{"formula": "rock salt SrPo", "xc": "the relaxation of a second structure type (r2SCAN)", "calculated zinc-blende (ZB) band gap given by the functional [eV]": 2.53}
{"formula": "NaCl-type HgPo", "xc": "the relaxation of a second structure type (r2SCAN)", "calculated zinc-blende (ZB) band gap given by the functional [eV]": 0.00}